DFT results

ScGe2GaTe5 (space group P3m1) | rev-vdW-DF2 | D(E) averaged from about 0.2 eV below to about 0.2 eV above EF 0.393 states/eV per atom
Al6 Mo1 O12 (space group No. 148) | DFT (LDA) (remark: doubtful) | hole effective mass (harmonic mean over directions) 0.995 m_0
In2AlSb3 (space group P3m1) | MACE-MPA-0 (machine-learned potential) | mean atomic volume 33.9 Å^3/atom
CdGa₂O₄ spinel | DFT-PBE | GH 54.08 GPa | Young's modulus E in the Hill approximation 145.3 GPa | C11 192.0 GPa | C12 135.4 GPa | C44 83.26 GPa
In1 O6 Sc2 Y1 (space group No. 8) | DFT-PBEsol (remark: doubtful) | hole effective mass (harmonic mean over directions) 3.565 m_0
S4 Sn1 Ti1, two-dimensional crystal | DFT-PBE | ionization potential 6.32 eV
CsLaCl4 (space group R-3m), at 1.5 GPa | WC | mean atomic volume 30.9 Å^3/atom
N2 Si1 Zn1 (space group No. 160), (0001)-plane biaxial strain: -2% | CHGNet 0.3.0 (machine-learned potential) | ΔE vs. the undeformed cell 8.703 meV atom⁻¹ | average in-plane stress (σxx + σyy)/2 (tensile > 0) -7.468 GPa